Calculated properties

When SnTh(100) surface (Fm3̄m, cubic) is calculated with DFT-PBE, the vacuum work function is 4.10 eV.
When spinel MgO₄Rh₂(311) surface is calculated with r2SCAN+rVV10 (remark: may be polar), the specific surface energy is 2.19 J/m2.
We ran DFT-PBE on Si₂Th₃(100) surface (P4/mbm, tetragonal) and found that its specific surface energy is 1.46 J/m2.
We ran DFT-PBE on Au₅CsSn₄ (P3̄m1, trigonal) and found that its magnetic moment is 0.00 μB per atom.